Calculated properties

initially bare Nb(110), after adsorbing 19.6 F per nm², removal of one surface atom as NbF3(g), 0.92 nm² cell | r2SCAN+rVV10 (remark: not checked against measurements; a rebuilt layer, which a real surface needn't reach; an upper bound) | E_removal (easiest site found, any ligands from the surface) 3.79 eV
reconstructed hydroxylated hexagonal La2O3(0001) with OH groups after adsorption of 3.3 HF/nm², removal of one surface atom as LaF3(g), 1.20 nm² cell | RPBE//r2SCAN+rVV10 (remark: not checked against measurements; a rebuilt layer, which a real surface needn't reach; an upper bound) | E_removal (easiest site found, any ligands from the surface) 2.87 eV
rearranged bare-surface C54-TiSi2(001) with 15.3 Br atoms per nm² adsorbed, removal of one surface atom as Ti(g), 1.57 nm² cell | RPBE//r2SCAN+rVV10 (remark: not checked against measurements; a lower structure may exist; a rebuilt layer, which a real surface needn't reach; an upper bound; r2SCAN+rVV10's magnetism here may be an artefact) | E_removal (easiest site found, any ligands from the surface) 6.51 eV
H-passivated 4H-SiC(000-1), one H per surface C, after H→Br exchange of 12.2 atoms per nm², removal of one surface atom as SiBr(g), 0.98 nm² cell | rev-vdW-DF2//r2SCAN+rVV10 (remark: not checked against measurements; a rebuilt layer, which a real surface needn't reach; an upper bound; on the hexagonally stacked one of this polytype's two terraces) | E_removal (easiest site found, any ligands from the surface) 4.63 eV
initially clean SrO-terminated tetragonal SrTiO3(001) slab with 14.9 HCl per square nanometre adsorbed, removal of one surface atom as SrCl2(g), 1.21 nm² cell | rev-vdW-DF2//r2SCAN+rVV10 (remark: not checked against measurements; a lower structure may exist; a rebuilt layer, which a real surface needn't reach; an upper bound) | E_removal (easiest site found, any ligands from the surface) 3.68 eV
I-covered Rh(100) at a coverage of 7.0 I atoms/nm², starting from the clean surface, removal of one surface atom as RhI3(g), 1.15 nm² cell | RPBE//r2SCAN+rVV10 (remark: not checked against measurements; an upper bound; its electronic state is in doubt; r2SCAN+rVV10's magnetism here may be an artefact) | E_removal (easiest site found, any ligands from the surface) 3.23 eV
Ge(111):H, one H on each top Ge atom, after substituting Br for 4.8 H per nm², removal of one surface atom as GeBr4(g), 1.25 nm² cell | r2SCAN+rVV10 (remark: not checked against measurements; an upper bound) | E_removal (easiest site found, any ligands from the surface) 5.76 eV
H-covered Mo(100) at a coverage of 10.1 H atoms/nm², starting from the clean surface, removal of one surface atom as Mo(g), 0.79 nm² cell | RPBE//r2SCAN+rVV10 (remark: not checked against measurements; an upper bound; r2SCAN+rVV10's magnetism here may be an artefact) | E_removal (easiest site found, any ligands from the surface) 5.98 eV